First-principles data

Within ωB97M-V//ωB97X-D3(BJ), the gas-phase dissociation NiH⁺ → Ni⁺ + H (remark: not checked against measurements; the double hybrid and the other functionals disagree) is found to have a dissociation energy at 0 K of 1.88 eV. the gas-phase dissociation ZrClBr⁻ → ZrBr⁻ + Cl was studied in ωB97M-V//ωB97X-D3(BJ) (remark: not checked against measurements; a ground state's spin is unsure), where its dissociation energy at 0 K equals 5.77 eV. Within ωB97M-V//ωB97X-D3(BJ), the gas-phase dissociation LiH⁻ → Li + H⁻ (remark: not checked against measurements; more diffuse functions might bind the anion more) is found to have a dissociation energy at 0 K of 1.87 eV. removal of one neutral chlorine atom from TaCl2⁺ in vacuum to leave TaCl⁺ was studied in ωB97M-V//ωB97X-D3(BJ) (remark: not checked against measurements), where its dissociation energy at 0 K equals 4.81 eV.